Formula, Space group, Case, Functional, Remark, Formation energy [eV]
CoRuVMg, F-43m, "neutral Ru-site vacancy, 32-atom simulation cell, with respect to the elemental phases", r2SCAN+rVV10, -, 2.2
W2CrTeO12, P1, "neutral W vacancy (5-fold site), 32-atom cell, from the pure elements", hybrid DFT (HSE06), -, 17.3
Au4ScMg2Sr, R-3m, "neutral Mg antisite on the Sc site, 32-atom simulation cell, with respect to the elemental phases", SOGGA, -, 0.7
AgCrTiS4, P2, "neutral Cr-on-Ti antisite (site 1 of 2), 28-atom cell, from the pure elements", hybrid DFT (HSE06), doubtful: it includes the strain energy of another functional's geometry, 2.4
NbLaSr2N4, Pmn2_1, "neutral Nb-site vacancy, 32-atom simulation cell, with respect to the elemental phases", PET-OMat-S (machine-learned potential), -, 12.3
TaOI2, -, "neutral I-site vacancy (site 1 of 2) in a sheet, 32-atom simulation cell, with respect to the elemental phases", DFT-LDA, doubtful: it includes the strain energy of another functional's geometry, 3.3
Nb3Ni2, I4/mmm, "neutral Ni-on-Nb antisite (14-fold site), 25-atom cell, Nb-rich", MACE-MPA-0 (machine-learned potential), -, 0.8
ZnSrSbF, P4/nmm, "neutral Sb-site vacancy, 32-atom simulation cell, with respect to the elemental phases", hybrid DFT (HSE06), doubtful: it includes the strain energy of another functional's geometry, 2.0
Pt2BaAs2, I4/mmm, "neutral Ba-site vacancy, 25-atom simulation cell, with respect to the elemental phases", BEEF-vdW, doubtful: it includes the strain energy of another functional's geometry, 3.8
ordered Ga0.875Al0.125P0.875As0.125, Cm, "neutral P-site vacancy (site 5 of 7), 32-atom simulation cell, with respect to the elemental phases", DFT (PBEsol), -, 3.1
Ag2HgSe2, C2/m, "neutral Se vacancy, 35-atom cell, from the pure elements", DFT (r2SCAN), -, 1.5
SnGaMgN3, Cc, "neutral N-site vacancy (next to 2 Ga, 1 Mg and 1 Sn), 36-atom simulation cell, with respect to the elemental phases", PET-OMat-S (machine-learned potential), -, 1.9
Zn3GeSb4, I-42m, "neutral Ge antisite on the Zn site (site 1 of 2), 32-atom simulation cell, with respect to the elemental phases", hybrid DFT (HSE06), doubtful: it includes the strain energy of another functional's geometry, -0.6
GeS, -, "neutral S-site vacancy in a sheet, Ge-rich limit, 32-atom supercell", DFT (r2SCAN), -, 2.1
Ga3Al2N2P3, I-4m2, "neutral Li interstitial, 50-atom cell, from the pure elements", DFT (r2SCAN), -, -0.3
Ca2BaAs2O8, R-3, "neutral As-site vacancy, 26-atom simulation cell, with respect to the elemental phases", optB88-vdW, doubtful: it includes the strain energy of another functional's geometry, 7.8